Calculations on Rb2BrF [P4/mmm, tetragonal] with revPBE (remark: doubtful: the cell and its end members may not have kept one structure) yield an excess enthalpy over a mechanical mixture of Fm-3m RbF and Fm-3m RbBr of 150.9 meV/atom. With PET-OMAD-S (machine-learned potential), we obtain for Rb4BrF3 [Pm-3m, cubic] (remark: doubtful: the cell and its end members may not have kept one structure) an excess enthalpy over a mechanical mixture of Fm-3m RbF and Fm-3m RbBr of 149.4 meV/atom.